DFT results

- amorphous SiO₂ with a surface Si-CH₃ density of 4.1 nm⁻², etch step (*O)2Si(CH3)2 + H2O(g) → (*O)Si(CH3)2(OH) + *OH (H2O breaking the Si-O back bond), Si center, neighbors before reaction O (1.64 Å), O (1.65 Å), C (1.84 Å) and C (1.85 Å), scission of the 1.64 Å bond, 1.45 nm² cell: r²SCAN+rVV10 (remark: one patch of a glass that a learned potential made; one site of one small amorphous model) E_HOMO − E_vac of the slab before reaction -7.25 eV, vacuum-referenced lowest unoccupied eigenvalue of the slab prior to the step -1.11 eV, Δμz per cell (TS − initial surface, z pointing out of the surface) 0.05 e Å